Relaxed structures from a DFT study of Ir on Al's site in Al7BN8 (Cm)

They can include metastable forms and reference structures, such as a clean host or a free molecule. Learned potentials proposed many of the starting structures, and made any amorphous part.

A periodic cell (Al104B15IrN120, charge +2), relaxed in r2SCAN with forces of up to 0.13 eV/Å left:
240
Lattice="9.7746 -9.1373 5.2844 -9.7746 -9.1373 -5.2844 4.8652 -9.1373 -10.5552" pbc="T T T"
N -1.684 -16.518 -13.168
Al 0.07 -22.865 -13.138
Al 0.066 -19.792 -13.115
Al -4.762 -16.761 -13.113
Al 0.071 -13.651 -13.132
N -1.89 -19.701 -13.014
N 0.804 -21.324 -12.288
N 0.63 -18.253 -12.29
N -4.23 -15.224 -12.275
N 0.849 -15.163 -12.278
Al -2.414 -15.067 -12.237
B -2.572 -18.679 -12.057
N 2.967 -21.329 -10.676
N -1.939 -18.347 -10.694
N 2.972 -15.218 -10.676
N -1.91 -12.174 -10.68
Al -0.012 -18.288 -10.564
Al -4.904 -15.227 -10.555
Al -0.01 -12.168 -10.556
N 3.158 -24.381 -10.529
Al 0.124 -21.336 -10.528
N 3.117 -18.275 -10.539
N -1.754 -15.231 -10.543
Al 0.127 -15.215 -10.53
N 3.127 -12.173 -10.531
N 0.586 -16.783 -9.654
Al 2.48 -16.782 -9.651
Al -2.412 -16.725 -9.659
N 5.594 -25.895 -9.64
Al 2.492 -22.885 -9.644
N 5.498 -22.809 -9.633
N 0.599 -19.777 -9.644
Al 2.485 -19.768 -9.645
N 5.488 -19.82 -9.641
N -4.284 -16.733 -9.65
N 5.487 -16.724 -9.636
N -4.274 -13.733 -9.643
Al -2.392 -13.728 -9.636
N 0.603 -13.669 -9.636
Al 2.485 -13.664 -9.642
N 5.489 -13.73 -9.635
N 0.61 -10.674 -9.637
Al 2.484 -10.684 -9.647
N 5.48 -10.635 -9.622
Al 4.937 -22.846 -7.856
Al 0.077 -19.81 -7.857
Al 4.949 -19.78 -7.861
Al 9.84 -19.784 -7.853
Al 4.946 -16.767 -7.861
Al 0.064 -16.744 -7.866
Al 9.84 -16.735 -7.853
Al -4.817 -13.694 -7.863
Al 0.068 -13.717 -7.858
Al 4.941 -13.715 -7.86
Al -4.808 -10.68 -7.878
Al 4.906 -10.72 -7.859
Al 0.068 -10.648 -7.862
N 3.035 -22.973 -7.797
N 7.924 -22.626 -7.793
N 7.92 -19.894 -7.8
N 3.033 -19.673 -7.805
N 3.028 -16.879 -7.809
N -1.853 -16.636 -7.822
N 7.921 -16.622 -7.798
N 7.926 -13.853 -7.802
N -1.85 -13.829 -7.802
N 3.028 -13.581 -7.799
N -6.724 -10.781 -7.802
N 3.019 -10.792 -7.799
N -1.851 -10.529 -7.803
N 3.088 -7.517 -7.813
N 0.662 -21.323 -6.997
Al 2.5 -21.317 -6.981
N 5.701 -21.314 -7.019
B 7.341 -21.274 -7.001
N 10.431 -21.29 -6.984
N 0.82 -18.274 -7.022
B 2.448 -18.275 -7.008
N 5.537 -18.273 -6.997
Al 7.376 -18.261 -6.98
N 10.602 -18.261 -7.005
B 7.336 -15.252 -7.001
N -4.065 -15.228 -7.025
B -2.437 -15.226 -7.006
N 0.653 -15.233 -7.003
Al 2.492 -15.234 -6.99
N 5.704 -15.237 -7.018
N 10.433 -15.231 -6.981
Al 7.368 -12.274 -6.951
B -7.321 -12.188 -7.004
N -4.23 -12.181 -6.995
Al -2.388 -12.181 -6.985
N 0.812 -12.183 -7.016
B 2.437 -12.19 -6.998
N 5.533 -12.205 -6.991
N 5.725 -9.215 -6.974
N -4.063 -9.138 -7.047
B -2.427 -9.141 -7.027
N 0.653 -9.136 -6.994
Al 2.492 -9.142 -6.985
N 2.981 -18.275 -5.405
N 12.774 -18.263 -5.383
N -1.906 -15.231 -5.412
N 7.864 -15.239 -5.397
N -6.788 -12.182 -5.388
N 2.969 -12.18 -5.404
N -1.936 -9.141 -5.4
N 2.976 -6.093 -5.4
N 3.14 -21.321 -5.255
Al 5.018 -21.318 -5.26
Al 0.133 -18.272 -5.264
Al 4.879 -18.276 -5.284
N 8.021 -18.273 -5.257
Al 9.895 -18.269 -5.255
Al -0.009 -15.233 -5.288
N 3.135 -15.227 -5.263
Al 5.012 -15.233 -5.265
Al 9.763 -15.236 -5.272
Al -4.888 -12.197 -5.279
N -1.759 -12.186 -5.257
Al 0.117 -12.184 -5.263
Al 4.865 -12.194 -5.275
N -6.593 -9.225 -5.275
Al -4.664 -9.175 -5.292
Al -9.751 -9.146 -5.29
Al -0.018 -9.141 -5.282
N 3.116 -9.139 -5.256
Al 0.131 -6.086 -5.263
N 8.018 -12.207 -5.241
Al 4.974 -9.151 -5.212
N 0.621 -19.818 -4.36
Al 2.5 -19.828 -4.378
N 5.5 -19.772 -4.363
Al 7.38 -19.76 -4.368
Al -2.388 -16.781 -4.375
N 5.496 -16.779 -4.364
Al 7.377 -16.789 -4.37
N 0.621 -16.725 -4.362
Al 2.498 -16.72 -4.387
N 10.39 -16.728 -4.35
Al 12.263 -16.725 -4.356
N -4.269 -13.686 -4.36
Al -2.391 -13.683 -4.374
N 0.605 -13.733 -4.367
Al 2.482 -13.735 -4.394
N 5.499 -13.684 -4.366
Al 7.38 -13.698 -4.355
N 10.39 -13.744 -4.353
Al -2.387 -10.709 -4.353
N 0.595 -10.636 -4.361
Al 2.475 -10.63 -4.367
N -4.327 -7.574 -4.408
Al -2.37 -7.576 -4.389
N 0.591 -7.64 -4.363
Al 2.476 -7.646 -4.367
Ir -7.003 -7.545 -4.405
N 0.612 -4.539 -4.361
Al 2.494 -4.532 -4.365
Al 7.368 -10.754 -4.307
Al -7.308 -10.683 -4.331
N -4.283 -10.697 -4.341
N 5.492 -10.701 -4.347
Al 0.074 -16.759 -2.594
Al 9.844 -16.766 -2.578
Al 4.968 -16.734 -2.595
Al 0.063 -13.682 -2.594
Al 4.965 -13.705 -2.598
Al 9.856 -13.698 -2.575
Al 0.072 -10.669 -2.579
Al 4.947 -10.646 -2.569
Al 0.063 -7.6 -2.581
Al 4.955 -7.623 -2.578
Al -4.659 -7.544 -2.574
Al 0.086 -4.573 -2.58
N -1.832 -16.872 -2.528
N 7.928 -16.883 -2.522
N 3.044 -16.611 -2.519
N 3.037 -13.822 -2.547
N -1.847 -13.583 -2.522
N 7.938 -13.582 -2.518
N -1.85 -10.789 -2.516
N 7.932 -10.792 -2.5
N 3.032 -10.53 -2.529
N 3.035 -7.737 -2.531
N -1.875 -7.484 -2.538
N -1.828 -4.674 -2.517
N 3.037 -4.434 -2.515
Al 2.497 -18.278 -1.758
N 0.836 -15.218 -1.756
B 2.438 -15.178 -1.821
N 0.675 -18.265 -1.715
Al -2.369 -15.234 -1.702
N 5.565 -15.22 -1.749
Al 7.405 -15.226 -1.718
N 10.608 -15.239 -1.735
B 12.238 -15.22 -1.706
B -2.427 -12.192 -1.715
N 0.66 -12.184 -1.718
Al 2.498 -12.168 -1.712
N 5.712 -12.182 -1.736
B 7.349 -12.184 -1.707
Al -2.378 -9.141 -1.705
N 0.817 -9.133 -1.741
B 2.453 -9.127 -1.723
N 5.547 -9.135 -1.717
Al 7.388 -9.135 -1.699
N 0.657 -6.09 -1.719
Al 2.5 -6.093 -1.705
B -2.409 -6.042 -1.704
Al -2.37 -3.023 -1.702
N 0.833 -3.036 -1.733
N 3.042 -15.078 -0.232
N 7.873 -12.176 -0.117
N 2.986 -9.125 -0.13
Al 0.159 -15.202 0.004
Al 4.965 -15.156 -0.042
N 8.015 -15.22 0.019
Al -0.001 -12.172 -0.004
N 3.155 -12.151 0.009
Al 5.034 -12.156 0.021
Al 9.774 -12.176 0.003
Al 0.133 -9.131 0.02
Al 4.887 -9.127 0
N 8.032 -9.13 0.022
Al 0.006 -6.092 0.001
N 3.144 -6.091 0.017
Al 5.021 -6.094 0.019
Al 0.131 -3.054 0.018
N 5.519 -13.704 0.932
Al 7.408 -13.719 0.923
Al 2.492 -13.575 0.942
Al 2.504 -10.661 0.908
N 5.513 -10.618 0.925
Al 7.394 -10.615 0.916
Al 2.502 -7.578 0.911
N 5.508 -7.636 0.924
Al 2.503 -4.616 0.914
Al 9.855 -10.644 2.698
N 7.946 -10.52 2.761
B 7.363 -9.124 3.554

A periodic cell (Al104B15IrN120, charge +4), relaxed in r2SCAN:
240
Lattice="9.7746 -9.1373 5.2844 -9.7746 -9.1373 -5.2844 4.8652 -9.1373 -10.5552" pbc="T T T"
N -1.643 -16.525 -13.158
Al 0.075 -19.788 -13.127
Al -4.803 -16.78 -13.069
Al 0.098 -13.662 -13.118
N -1.882 -19.704 -13.012
N 0.804 -21.324 -12.288
N 0.658 -18.272 -12.281
N -4.22 -15.244 -12.276
N 0.851 -15.177 -12.262
Al -2.406 -15.06 -12.207
B -2.574 -18.705 -12.038
N -1.939 -18.357 -10.697
N -1.909 -12.189 -10.692
N 2.968 -21.356 -10.649
Al 4.861 -21.324 -10.552
Al -0.007 -18.303 -10.564
N 2.975 -15.207 -10.641
Al -0.006 -12.172 -10.559
N 3.185 -24.396 -10.545
Al 0.121 -21.346 -10.532
N 3.125 -18.288 -10.509
Al -4.909 -15.234 -10.549
N -1.756 -15.239 -10.525
Al 0.124 -15.222 -10.522
Al 4.875 -15.221 -10.543
N 3.132 -12.165 -10.529
N 0.584 -16.794 -9.66
N -4.29 -16.741 -9.652
Al -2.419 -16.736 -9.656
N 5.597 -25.887 -9.622
Al 2.491 -22.908 -9.642
N 5.505 -22.829 -9.633
N 0.596 -19.791 -9.645
Al 2.48 -19.784 -9.636
N 5.497 -19.837 -9.645
Al 2.478 -16.789 -9.647
N 5.491 -16.726 -9.645
N -4.279 -13.736 -9.648
Al -2.398 -13.733 -9.63
N 0.599 -13.668 -9.641
Al 2.479 -13.653 -9.64
N 5.498 -13.719 -9.635
N 0.602 -10.669 -9.642
Al 2.474 -10.683 -9.648
N 5.485 -10.629 -9.617
Al 4.93 -22.868 -7.855
Al 0.069 -19.825 -7.864
Al 4.948 -19.796 -7.87
Al 9.84 -19.796 -7.861
Al 0.055 -16.753 -7.877
Al 4.943 -16.771 -7.875
Al -4.812 -13.69 -7.864
Al 0.057 -13.716 -7.868
Al 4.939 -13.707 -7.866
Al -4.833 -10.691 -7.908
Al 0.073 -10.636 -7.871
N -1.87 -10.486 -7.88
N 3.03 -22.999 -7.794
N 7.945 -22.628 -7.754
N 7.92 -19.914 -7.815
N 3.031 -19.687 -7.806
N 3.024 -16.887 -7.814
N -1.862 -16.641 -7.825
N 7.919 -16.619 -7.816
N 7.931 -13.853 -7.815
N -1.857 -13.81 -7.804
N 3.023 -13.567 -7.804
N -6.729 -10.75 -7.821
N 3.004 -10.786 -7.799
Al 4.895 -10.72 -7.85
N 3.07 -7.536 -7.813
B -2.498 -9.132 -7.526
N -4.005 -9.125 -7.169
N 0.656 -21.337 -7.005
Al 2.492 -21.331 -6.988
N 5.699 -21.332 -7.028
B 7.346 -21.287 -6.998
N 10.439 -21.291 -6.982
N 0.814 -18.285 -7.038
B 2.444 -18.292 -7.033
N 5.539 -18.281 -7.02
Al 7.377 -18.267 -7.023
N 10.6 -18.268 -7.02
N -4.069 -15.228 -7.032
B -2.45 -15.233 -7.007
N 0.644 -15.236 -7.022
Al 2.482 -15.232 -7.026
N 5.702 -15.236 -7.04
B 7.338 -15.246 -7.033
N 10.432 -15.235 -6.992
B -7.327 -12.195 -7.006
N -4.232 -12.161 -7.008
Al -2.399 -12.165 -6.988
N 0.796 -12.177 -7.029
B 2.434 -12.185 -7.016
N 5.535 -12.203 -6.99
N 5.73 -9.218 -6.972
Al 2.456 -9.15 -6.965
Al 7.37 -12.286 -6.948
N 0.601 -9.137 -6.948
N 2.979 -18.293 -5.431
N 12.768 -18.267 -5.386
N -1.915 -15.241 -5.426
N 7.866 -15.227 -5.429
N -6.782 -12.17 -5.396
N 2.968 -12.172 -5.419
N 2.968 -6.101 -5.402
N 3.131 -21.331 -5.264
Al 5.003 -21.333 -5.276
Al 0.115 -18.286 -5.288
Al 4.873 -18.285 -5.314
N 8.017 -18.276 -5.298
Al 9.895 -18.271 -5.274
Al -0.022 -15.236 -5.312
N 3.126 -15.228 -5.301
Al 5.001 -15.228 -5.298
Al 9.764 -15.237 -5.285
Al -4.88 -12.172 -5.287
N -1.751 -12.191 -5.264
Al 0.123 -12.184 -5.274
Al 4.866 -12.195 -5.275
N -6.786 -9.15 -5.259
Al -3.898 -9.148 -5.31
Al 0.153 -6.087 -5.262
N 8.014 -12.214 -5.239
Al -0.079 -9.153 -5.215
Al 4.965 -9.161 -5.204
N 3.109 -9.145 -5.249
N -1.964 -9.159 -4.996
Al 7.363 -19.781 -4.458
Al 7.363 -16.768 -4.473
Al 2.476 -16.74 -4.488
Al 2.474 -13.726 -4.461
N 0.616 -19.819 -4.368
Al 2.491 -19.835 -4.401
N 5.49 -19.78 -4.392
Al -2.403 -16.79 -4.392
N 5.485 -16.774 -4.399
N 0.609 -16.735 -4.39
N 10.391 -16.733 -4.359
Al 12.263 -16.732 -4.365
N 10.39 -13.757 -4.357
N -4.271 -13.675 -4.375
Al -2.395 -13.701 -4.388
N 0.605 -13.74 -4.388
N 5.49 -13.699 -4.37
Al 7.376 -13.705 -4.363
N -4.258 -10.686 -4.355
Al 2.469 -10.636 -4.362
Al 2.467 -7.654 -4.359
N -4.189 -7.585 -4.374
N 0.614 -4.538 -4.359
Al 2.493 -4.534 -4.365
Al 7.364 -10.765 -4.305
Al -7.297 -10.721 -4.301
N 0.59 -10.655 -4.337
N 5.489 -10.709 -4.345
Ir -7.08 -7.624 -4.327
N 0.58 -7.637 -4.337
Al -2.324 -10.81 -4.2
Al -2.246 -7.498 -4.224
N 7.908 -16.916 -2.605
Al 0.039 -16.787 -2.632
Al 9.856 -16.778 -2.588
Al 4.951 -16.704 -2.637
N 3.016 -16.582 -2.593
N 3.016 -13.894 -2.583
Al -4.788 -13.724 -2.591
Al 0.046 -13.67 -2.625
Al 4.971 -13.729 -2.6
Al 9.846 -13.71 -2.583
Al 4.941 -10.664 -2.568
Al -4.59 -7.573 -2.571
Al 4.951 -7.629 -2.579
Al 0.095 -4.575 -2.576
N -1.845 -16.886 -2.542
N -1.844 -13.603 -2.533
N 7.926 -13.614 -2.526
N 7.923 -10.813 -2.5
Al 0.099 -10.686 -2.546
N 3.03 -10.567 -2.527
N 3.033 -7.744 -2.526
Al 0.103 -7.596 -2.537
N -1.814 -4.675 -2.506
N 3.041 -4.419 -2.515
N -1.822 -10.852 -2.409
N -1.828 -7.44 -2.41
B 2.348 -15.223 -2.207
Al 2.478 -18.255 -1.815
N 0.87 -15.239 -1.826
N 0.662 -18.261 -1.721
Al -2.375 -15.244 -1.714
N 5.546 -15.241 -1.722
Al 7.397 -15.247 -1.714
N 10.595 -15.248 -1.74
B 12.228 -15.217 -1.702
B -2.413 -12.19 -1.672
N 0.668 -12.218 -1.708
Al 2.495 -12.208 -1.71
N 5.699 -12.206 -1.738
B 7.345 -12.192 -1.707
Al -2.351 -9.155 -1.672
N 0.826 -9.146 -1.723
B 2.453 -9.135 -1.708
N 5.539 -9.147 -1.729
Al 7.378 -9.146 -1.709
B -2.376 -6.056 -1.652
N 0.677 -6.075 -1.701
Al 2.512 -6.087 -1.706
Al -2.365 -3.025 -1.702
N 0.841 -3.032 -1.736
N 7.876 -12.178 -0.127
N 2.989 -9.138 -0.137
Al 0.18 -15.186 -0.045
Al 5.058 -15.203 0.03
N 8.039 -15.22 0.014
N 3.16 -12.194 0.006
Al 5.041 -12.177 0.023
Al 9.777 -12.182 -0.005
Al 0.135 -9.143 0.034
Al 4.889 -9.135 -0.01
N 8.022 -9.139 0.011
N 3.148 -6.091 0.012
Al 5.02 -6.091 0.014
Al 0.132 -3.055 0.012
Al -0.007 -0.04 -0.022
N 3.149 -15.149 0.192
N 5.555 -13.704 0.948
Al 7.441 -13.709 0.928
Al 2.511 -10.677 0.893
N 5.506 -10.629 0.916
Al 7.386 -10.62 0.906
Al 2.505 -7.581 0.897
N 5.5 -7.639 0.91
Al 2.51 -4.617 0.908
Al 2.489 -13.554 1.023
Al 9.85 -10.658 2.687
Al 4.972 -7.6 2.688
N 7.943 -10.519 2.754
B 7.35 -9.134 3.526

A periodic cell (Al104B15IrN120, charge -2), relaxed in r2SCAN:
240
Lattice="9.7746 -9.1373 5.2844 -9.7746 -9.1373 -5.2844 4.8652 -9.1373 -10.5552" pbc="T T T"
Al 0.061 -22.857 -13.133
Al 0.055 -19.803 -13.131
N -1.846 -19.744 -13.063
Al 0.007 -16.787 -13.062
Al -4.762 -16.743 -13.126
Al -0.002 -13.691 -13.147
N -1.831 -17.062 -12.735
Al -2.384 -15.249 -12.413
N 0.829 -21.333 -12.29
N 0.666 -18.306 -12.255
N -4.237 -15.219 -12.262
N 0.79 -15.222 -12.294
B -2.435 -18.318 -12.18
N 2.983 -21.317 -10.679
N 2.958 -15.228 -10.687
N -1.926 -18.342 -10.567
Al -4.886 -15.226 -10.562
N -1.787 -15.211 -10.572
Al 4.855 -15.226 -10.554
N -1.924 -12.151 -10.642
Al -0.028 -12.175 -10.562
N 3.144 -24.373 -10.539
Al 0.135 -21.323 -10.533
Al -0.032 -18.295 -10.545
N 3.127 -18.264 -10.533
Al 0.075 -15.223 -10.546
N 3.122 -12.181 -10.549
Al 2.469 -16.778 -9.654
Al -2.403 -16.713 -9.674
Al -2.41 -13.734 -9.671
N 0.595 -13.679 -9.651
Al 2.474 -13.671 -9.66
Al 2.5 -10.673 -9.668
N 5.562 -25.868 -9.607
Al 2.512 -22.879 -9.648
N 5.475 -22.807 -9.637
N 0.625 -19.78 -9.629
Al 2.499 -19.763 -9.649
N 5.478 -19.811 -9.632
N 0.589 -16.776 -9.648
N -4.287 -16.727 -9.637
N 5.48 -16.718 -9.633
N -4.294 -13.72 -9.633
N 5.48 -13.733 -9.637
N 0.611 -10.676 -9.646
N 5.485 -10.64 -9.626
Al 4.97 -22.855 -7.854
Al 0.069 -19.814 -7.861
Al 4.948 -19.779 -7.854
Al 9.823 -19.803 -7.853
Al 4.937 -16.757 -7.859
Al 0.052 -16.734 -7.871
Al 9.836 -16.741 -7.854
Al -4.825 -13.685 -7.859
Al 0.055 -13.708 -7.875
Al 4.942 -13.696 -7.86
Al -4.838 -10.659 -7.855
Al 4.946 -10.674 -7.85
Al 0.061 -10.636 -7.868
N 3.038 -22.969 -7.8
N 7.914 -19.87 -7.789
N 3.028 -19.665 -7.799
N 3.02 -16.873 -7.808
N -1.862 -16.611 -7.806
N 7.916 -16.621 -7.796
N 7.917 -13.853 -7.79
N -1.863 -13.823 -7.809
N 3.027 -13.587 -7.831
N -6.752 -10.823 -7.84
N 3.024 -10.767 -7.834
N -1.861 -10.515 -7.795
N 3.053 -7.49 -7.795
N 7.885 -22.578 -7.723
N 0.66 -21.32 -6.99
Al 2.501 -21.324 -6.989
N 5.679 -21.298 -7.003
B 7.34 -21.309 -6.991
N 10.41 -21.32 -6.996
N 0.808 -18.272 -7.027
B 2.44 -18.272 -7.006
N 5.526 -18.261 -6.99
Al 7.37 -18.257 -6.973
N 10.586 -18.272 -7.001
N -4.073 -15.218 -7.018
B -2.442 -15.221 -7.01
N 0.645 -15.223 -7.009
Al 2.487 -15.219 -6.998
N 5.7 -15.234 -7.02
B 7.342 -15.235 -7.004
N 10.435 -15.232 -6.991
B -7.323 -12.198 -7.01
N -4.24 -12.169 -6.992
Al -2.397 -12.173 -6.988
N 0.797 -12.172 -7.04
N 5.532 -12.192 -6.993
Al 7.375 -12.209 -6.967
B 2.45 -12.145 -7.027
N 5.683 -9.172 -6.976
N -4.069 -9.116 -7.02
B -2.452 -9.121 -7
N 0.65 -9.132 -6.988
Al 2.502 -9.133 -6.981
N 2.96 -12.139 -5.523
N 2.962 -18.27 -5.407
N 12.786 -18.256 -5.398
N -1.913 -15.221 -5.404
N 7.885 -15.245 -5.401
N -6.804 -12.212 -5.406
N -1.937 -9.111 -5.385
N 2.98 -6.09 -5.401
N 3.122 -21.323 -5.262
Al 5.002 -21.312 -5.254
Al 0.111 -18.28 -5.275
Al 4.863 -18.265 -5.277
Al -0.015 -15.221 -5.292
N 3.126 -15.211 -5.267
Al 5.011 -15.218 -5.261
Al 9.781 -15.234 -5.272
Al -4.908 -12.173 -5.272
N -1.754 -12.174 -5.262
Al 0.122 -12.174 -5.274
Al 4.859 -12.197 -5.276
N -6.614 -9.275 -5.341
Al -4.81 -9.165 -5.269
Al -9.686 -9.108 -5.263
Al -0.02 -9.126 -5.271
Al 0.101 -6.093 -5.256
N 8.006 -18.261 -5.243
Al 9.885 -18.268 -5.249
N 8.036 -12.193 -5.245
N 3.117 -9.134 -5.246
Al 4.995 -9.147 -5.237
Al 2.503 -13.647 -4.451
N 0.601 -19.821 -4.366
Al 2.481 -19.835 -4.38
N 5.476 -19.757 -4.35
Al 7.359 -19.75 -4.353
Al -2.406 -16.781 -4.385
N 5.477 -16.771 -4.354
Al 7.367 -16.773 -4.356
N 0.59 -16.73 -4.382
Al 2.467 -16.707 -4.392
Al 12.281 -16.72 -4.353
N -4.27 -13.676 -4.357
Al -2.386 -13.666 -4.365
N 0.614 -13.728 -4.385
N 5.566 -13.687 -4.412
Al 7.412 -13.691 -4.374
N 10.399 -13.736 -4.351
Al -2.392 -10.687 -4.362
N 0.607 -10.632 -4.363
Al 2.498 -10.639 -4.354
N -4.433 -7.564 -4.356
Al -2.471 -7.563 -4.362
N 0.603 -7.63 -4.357
Al 2.488 -7.637 -4.364
N 0.604 -4.547 -4.358
Al 2.49 -4.543 -4.37
N 10.397 -16.728 -4.349
N -4.256 -10.689 -4.349
N 5.464 -10.705 -4.336
Al 7.354 -10.736 -4.318
Al -7.272 -10.617 -4.345
Ir -6.937 -7.286 -4.176
N 3.21 -13.295 -2.849
Al 0.027 -16.814 -2.612
Al 9.844 -16.759 -2.574
Al 4.939 -16.717 -2.575
Al 0.127 -13.705 -2.591
Al 9.852 -13.697 -2.574
Al 4.975 -13.625 -2.648
Al 0.083 -10.675 -2.579
Al 4.917 -10.651 -2.563
Al 0.048 -7.596 -2.586
Al 4.95 -7.613 -2.58
Al 0.056 -4.582 -2.582
N -1.866 -16.889 -2.543
N 7.925 -16.863 -2.515
N 2.994 -16.68 -2.544
N -1.811 -13.592 -2.527
N 7.943 -13.579 -2.519
N -1.829 -10.79 -2.523
N 7.931 -10.79 -2.493
N 3.006 -10.412 -2.485
N 3.036 -7.699 -2.524
N -1.88 -7.486 -2.536
N -1.86 -4.692 -2.532
N 3.03 -4.448 -2.523
N 0.794 -15.313 -1.769
N 5.54 -15.183 -1.771
N 0.65 -18.293 -1.733
Al 2.486 -18.341 -1.702
Al -2.362 -15.231 -1.707
Al 7.374 -15.21 -1.712
N 10.591 -15.23 -1.724
B 12.238 -15.232 -1.71
B -2.408 -12.188 -1.716
N 0.672 -12.186 -1.717
N 5.749 -12.151 -1.716
B 7.34 -12.156 -1.693
Al 2.521 -12.105 -1.704
Al -2.373 -9.148 -1.704
N 0.799 -9.118 -1.742
B 2.456 -9.117 -1.736
N 5.535 -9.129 -1.716
Al 7.374 -9.13 -1.711
B -2.458 -6.085 -1.724
N 0.645 -6.089 -1.716
Al 2.49 -6.083 -1.701
N 0.812 -3.054 -1.743
Al -2.396 -3.046 -1.713
B 2.317 -15.582 -1.637
N 2.992 -14.994 -0.527
Al 4.813 -15.161 -0.077
N 7.875 -12.18 -0.101
N 2.974 -9.126 -0.107
Al 0.167 -15.228 0.041
N 7.984 -15.227 0.031
Al 0.026 -12.183 0
N 3.12 -12.19 0.049
Al 4.984 -12.174 0.019
Al 9.764 -12.187 0.007
Al 0.139 -9.13 0.019
Al 4.869 -9.135 0.001
N 8.011 -9.136 0.017
N 3.133 -6.092 0.025
Al 5.009 -6.082 0.023
Al 0.137 -3.04 0.021
Al 2.51 -13.807 0.942
N 5.476 -13.72 0.913
Al 7.351 -13.727 0.915
Al 2.498 -10.703 0.929
N 5.497 -10.628 0.922
Al 7.373 -10.626 0.913
Al 2.497 -7.583 0.916
N 5.492 -7.634 0.918
Al 2.496 -4.604 0.917
Al 9.834 -10.662 2.701
N 7.923 -10.537 2.754
B 7.355 -9.131 3.563
